{"compound": "Ca2Pt2SiGe", "space_group": "P21", "method": "PBEsol", "density of states within about 0.4 eV of the Fermi level [states/eV per atom]": 0.301, "shear modulus (Hill average) [GPa]": 13.84, "Young's modulus (Hill average) [GPa]": 39.37, "highest zone-centre vibration of the computed cell [cm⁻¹]": 424.9, "energy of mixing from CaPtSi and CaPtGe in the P213 structure [meV/atom]": -3.349, "Poisson's ratio (Hill average)": 0.422}
{"compound": "Ca8As5Se", "space_group": "I-4", "method": "HSE06", "density of states within about 0.4 eV of the Fermi level [states/eV per atom]": 0.423}
{"compound": "rock-salt hafnium carbide", "system": "point defect Re_Hf, 1 in every 16 substituted", "method": "r2SCAN+SOC", "density of states within about 0.4 eV of the Fermi level [states/eV per atom]": 0.252}
{"compound": "Hf4CuSi", "space_group": "P4/mcc", "system": "Nb substituting for Hf, 1 in 16", "method": "r2SCAN", "density of states within about 0.4 eV of the Fermi level [states/eV per atom]": 0.858}
{"compound": "tetragonal Ru₃CuAl₄", "space_group": "P4/mmm", "method": "r2SCAN+D3(BJ)-ATM", "density of states within about 0.4 eV of the Fermi level [states/eV per atom]": 0.374}
{"compound": "hexagonal CaInGe", "space_group": "P6₃/mmc", "system": "point defect Ta_Ca (next to 6 Ge), 1 in every 12 substituted", "method": "OFR2", "density of states within about 0.4 eV of the Fermi level [states/eV per atom]": 0.311}
{"compound": "orthorhombic ZrCoSi", "space_group": "Cmcm", "method": "HSE06", "density of states within about 0.4 eV of the Fermi level [states/eV per atom]": 0.361}
{"compound": "CaAl3Ge", "space_group": "P1", "system": "neutral Al vacancy (site 2 of 3), 25-atom cell", "method": "HSE06", "density of states within about 0.4 eV of the Fermi level [states/eV per atom]": 0.341}
{"compound": "orthorhombic Sr₅Cu₃", "space_group": "Fmmm", "system": "point defect V_Sr⁰ (4-fold site), 32 atoms per supercell", "method": "r2SCAN+SOC", "density of states within about 0.4 eV of the Fermi level [states/eV per atom]": 0.674}
{"compound": "monoclinic NiCu₃Al", "space_group": "Cm", "method": "WC", "density of states within about 0.4 eV of the Fermi level [states/eV per atom]": 0.601, "spin polarisation near the Fermi level [%]": -9.53, "largest spin moment on one atom [μB]": 0.148}
{"compound": "tetragonal NiNbGe₂", "space_group": "P4/nmm", "system": "point defect V_Ge⁰ (4-fold site), 32 atoms per supercell", "method": "PBEsol", "density of states within about 0.4 eV of the Fermi level [states/eV per atom]": 0.629, "largest spin moment on one atom [μB]": 0.000}
{"compound": "trigonal Si₃C", "space_group": "P-3m1", "system": "point defect V_C⁰, 32 atoms per supercell", "method": "HSE06", "density of states within about 0.4 eV of the Fermi level [states/eV per atom]": 0.130}
{"compound": "TiMoSe₄", "system": "point defect As_Se (next to 1 Mo and 2 Ti) in a sheet, As doping level: 6.25%", "method": "LDA", "density of states within about 0.4 eV of the Fermi level [states/eV per atom]": 0.635}
{"compound": "monoclinic MgZr₄Se₈", "space_group": "C2/m", "method": "r2SCAN", "density of states within about 0.4 eV of the Fermi level [states/eV per atom]": 0.400}
{"compound": "monoclinic ordered Ta₀.₂₅Nb₀.₇₅P", "space_group": "Cm", "method": "r2SCAN", "remark": "doubtful: the average over energy may be far from the value at the Fermi level itself, and can even change the other way", "density of states within about 0.4 eV of the Fermi level [states/eV per atom]": 0.202}
{"compound": "tetragonal Mg₂Pd₈Zn", "space_group": "P4/mmm", "method": "r2SCAN+SOC", "density of states within about 0.4 eV of the Fermi level [states/eV per atom]": 0.684}
{"compound": "cubic perovskite SrFeO3", "space_group": "Pm-3m", "system": "Ni substituting for Fe, 1 in 8", "method": "vdW-DF2", "density of states within about 0.4 eV of the Fermi level [states/eV per atom]": 0.280, "spin polarisation near the Fermi level [%]": -35.73, "net spin moment of the cell [μB]": 25.4, "largest spin moment on one atom [μB]": 2.740}
{"compound": "cubic Cs₂NaWF₆", "space_group": "Fm-3m", "system": "point defect Ba_Cs, 1 in every 6 substituted", "method": "PBEsol", "remark": "doubtful: the average over energy may be far from the value at the Fermi level itself, and can even change the other way", "density of states within about 0.4 eV of the Fermi level [states/eV per atom]": 0.821}
{"compound": "Nb6WZn", "space_group": "I4/mmm", "system": "neutral W-on-Zn antisite, 32-atom cell", "method": "r2SCAN", "density of states within about 0.4 eV of the Fermi level [states/eV per atom]": 0.915}
{"compound": "trigonal Zr₃NiCu₂Al₃", "space_group": "P31m", "system": "point defect Zn_Cu, 1 in every 6 substituted", "method": "r2SCAN", "density of states within about 0.4 eV of the Fermi level [states/eV per atom]": 0.462}
{"compound": "tetragonal Mo₇Ag", "space_group": "P4/mmm", "system": "point defect V_Mo⁰ (site 2 of 3), 32 atoms per supercell", "method": "r2SCAN", "density of states within about 0.4 eV of the Fermi level [states/eV per atom]": 0.828}
{"compound": "tetragonal Fe₅B₂Si", "space_group": "I4/mcm", "system": "point defect Mg_Si, 1 in every 4 substituted", "method": "r2SCAN", "density of states within about 0.4 eV of the Fermi level [states/eV per atom]": 0.503, "spin polarisation near the Fermi level [%]": -36.31, "net spin moment of the cell [μB]": 45.31, "largest spin moment on one atom [μB]": 2.616}
{"compound": "rhombohedral Mg₂FeCo₃", "space_group": "R-3m", "method": "HSE06", "density of states within about 0.4 eV of the Fermi level [states/eV per atom]": 0.258, "spin polarisation near the Fermi level [%]": 2.32, "largest spin moment on one atom [μB]": 3.345}
{"compound": "trigonal VTiTaC₃", "space_group": "P3m1", "method": "r2SCAN", "density of states within about 0.4 eV of the Fermi level [states/eV per atom]": 0.340}
{"compound": "trigonal HfTi₄S₄Se₆", "space_group": "P3m1", "method": "HISS", "density of states within about 0.4 eV of the Fermi level [states/eV per atom]": 0.084}
{"compound": "MgZn2-type ScTc₂", "system": "point defect Zr_Sc, 1 in every 12 substituted", "method": "PBEsol", "density of states within about 0.4 eV of the Fermi level [states/eV per atom]": 0.919}
{"compound": "Ba4ZnAl", "space_group": "P4/mmm", "method": "TM", "density of states within about 0.4 eV of the Fermi level [states/eV per atom]": 0.991}
{"compound": "hexagonal Hf₂Ta₂AlC₃", "space_group": "P6₃/mmc", "system": "point defect Zr_Hf, Zr doping level: 6.25%", "method": "r2SCAN", "density of states within about 0.4 eV of the Fermi level [states/eV per atom]": 0.239}
{"compound": "tetragonal CaPtZnAl₂", "space_group": "I4mm", "method": "r2SCAN", "density of states within about 0.4 eV of the Fermi level [states/eV per atom]": 0.450}
{"compound": "orthorhombic YSc₂O₄", "space_group": "Cmcm", "method": "r2SCAN", "density of states within about 0.4 eV of the Fermi level [states/eV per atom]": 0.222}
{"compound": "Sn4S3SeTe4", "space_group": "P3m1", "system": "V substituting for Sn (site 1 of 4), 1 in 12", "method": "rev-vdW-DF2", "density of states within about 0.4 eV of the Fermi level [states/eV per atom]": 0.369}
{"compound": "hexagonal Zr₄InN₃", "space_group": "P6₃/mmc", "method": "r2SCAN+SOC", "density of states within about 0.4 eV of the Fermi level [states/eV per atom]": 0.271}